Calculated properties

- ordered Sr0.8Ca0.2Te in I4/mmm, #139: r²SCAN and r²SCAN+rVV10 total (electronic + ionic) dielectric constant 10.8
- AgCuIn2Te4 in I-4, #82: HSE06 + SOC Seebeck tensor component Saa at 600 K without doping -422 uV/K, Seebeck tensor component Saa at 900 K without doping -274 uV/K, c-axis Seebeck coefficient αc (undoped, T = 600 K) -393 uV/K, c-axis Seebeck coefficient αc (undoped, T = 900 K) -241 uV/K
- Ag2HgGeSe2S2 in C2, #5: r²SCAN and r²SCAN+rVV10 high-frequency dielectric constant ε∞ 8.83, ionic dielectric constant 6.18, refractive index 2.97, optical anisotropy Δn 0.113, normal-incidence reflectance below the band gap 0.246, electronic polarizability αe 33.1 Å³ per formula unit
- Pd3Bi2S2 in I213: PBEsol + SOC superconducting transition temperature for μ* = 0.10 0.36 K, superconducting transition temperature for μ* = 0.16 0.00 K
- Ca4GeS5 in I4, #79, hole transport: HSE06 + SOC maximum S²σ/τ at 300 K 21 ×10¹⁰ W/(m K² s), maximum S²σ/τ at 600 K 31 ×10¹⁰ W/(m K² s), maximum S²σ/τ at 900 K 34 ×10¹⁰ W/(m K² s)
- SrAs2O4 in C2, #5: r2SCAN meta-GGA powder SHG coefficient 0.46 pm/V, d_max for E(2ω) ∥ E(ω) 1.04 pm/V, Miller coefficient 0.045 pm/V
- La3CuGeSe7 in P6_3, #173: r²SCAN+rVV10 and r²SCAN maximum longitudinal piezoelectric stress coefficient 0.61 C/m2, maximum longitudinal piezoelectric strain constant 13.9 pC/N, maximum shear piezoelectric charge constant 17.9 pC/N, hydrostatic d coefficient magnitude 1.1 pC/N, largest longitudinal piezoelectric voltage constant 85.0 mV m/N, largest electromechanical coupling k_t² 2.7 %
- pyrochlore erbium stannate: r2SCAN meta-GGA nearest-neighbour bond length d(Sn–O) 2.05 Å, nearest-neighbour bond length d(Er–O) 2.24 Å